First-principles data

r2SCAN+D3(BJ) predicts that GaRhSr₂(112̄0) surface [R3m] (6.4 Å film) has an E_surf of 0.83 J/m².

SevenNet-0 (machine-learned potential) gives Sn₃PtRu₂Mg₃(101̄0) surface [P6̄2m] (12.9 Å film) an E_surf of 0.87 J/m².

SevenNet-0 (machine-learned potential) predicts that the (100) surface of MgNiO3 [Pnma] (5.1 Å film) has an E_surf of 0.81 J/m².

PET-MAD-S 1.6 (machine-learned potential) gives Cu₆Y₂Ca(101̄0) surface [P6/mmm] (18.8 Å film) an E_surf of 1.36 J/m².

PET-OMat-S (machine-learned potential) gives GeSi₃C₃Sn(010) surface [Amm2] (10.3 Å film) an E_surf of 1.28 J/m².

HSE06 hybrid DFT gives SnPb₄Se₂Te₃(010) surface [C2/m] (6.7 Å film) (remark: doubtful: it includes the strain energy of another functional's geometry) an E_surf of 0.45 J/m².

HSEsol predicts that Hf₅Te₄(101) surface [I4/m] (7.0 Å film) (remark: doubtful: it includes the strain energy of another functional's geometry) has an E_surf of 1.22 J/m².

HSE06 hybrid DFT gives Cu₇Pd₃(100) surface [C2/m] (6.4 Å film) (remark: doubtful: it includes the strain energy of another functional's geometry) an E_surf of 1.52 J/m².

GGA-PBEsol predicts that GaIrFe(101̄0) surface [P6̄2m] (10.3 Å film) has an E_surf of 2.13 J/m².

r2SCAN+SOC predicts that In₅P₄As(112̄0) surface [R3̄m] (5.8 Å film) (remark: doubtful: it includes the strain energy of another functional's geometry) has an E_surf of 0.82 J/m².

HSE06 hybrid DFT predicts that Ni₄CoSi₁₀(101) surface [I4/m] (9.1 Å film) (remark: doubtful: it includes the strain energy of another functional's geometry) has an E_surf of 1.66 J/m².

r2SCAN meta-GGA gives Rh₂Cr(001) surface [I4₁/amd] (11.3 Å film) (remark: doubtful: it includes the strain energy of another functional's geometry) an E_surf of 2.42 J/m².

PET-OMat-S+D3(BJ) (machine-learned potential) gives the (10-10) surface of MnSe [P63mc] (3.6 Å film) (remark: not the ground state) an E_surf of 0.51 J/m².

GGA-PBEsol predicts that AlNi(112̄0) surface [P3m1] (6.8 Å film) has an E_surf of 1.56 J/m².

MACE-MPA-0 (machine-learned potential) predicts that AlAu₂Ti(110) surface [Fm3̄m] (9.0 Å film) has an E_surf of 1.04 J/m².

GGA-PBEsol gives the (110) surface of GaNbO4 [I41md] (9.3 Å film) an E_surf of 0.85 J/m².

MS1 predicts that NiRuW₂(100) surface [I4/mmm] (3.8 Å film) (remark: doubtful: it includes the strain energy of another functional's geometry) has an E_surf of 3.21 J/m².

r2SCAN+rVV10 gives IrNbMg₂(110) surface [F4̄3m] (9.0 Å film) (remark: doubtful: it includes the strain energy of another functional's geometry) an E_surf of 1.95 J/m².

HSE12+SOC gives AlZnY₂(110) surface [P4/mmm] (10.0 Å film) (remark: doubtful: it includes the strain energy of another functional's geometry) an E_surf of 1.23 J/m².

mBEEF gives NiRh(100) surface [I4₁/amd] (5.4 Å film) (remark: doubtful: it includes the strain energy of another functional's geometry) an E_surf of 2.21 J/m².

GGA-PBEsol gives CoSi(100) surface [Pnma] (10.6 Å film) an E_surf of 3.17 J/m².

r2SCAN meta-GGA gives the (101) surface of Sc4Zn [I4/mmm] (12.7 Å film) an E_surf of 1.51 J/m².

GGA-PBEsol gives Al₂CuNi₂(112̄0) surface [R3m] (8.0 Å film) an E_surf of 1.77 J/m².

optB88-vdW gives the (110) surface of AuZnGe [F-43m] (4.3 Å film) (remark: doubtful: it includes the strain energy of another functional's geometry) an E_surf of 1.04 J/m².